LaPtSbO6 [P312] (+1.6% biaxial strain in the (0001) plane, other dimensions held) was studied in DFT (PBEsol), where its calculated electronic band gap equals 2.22 eV.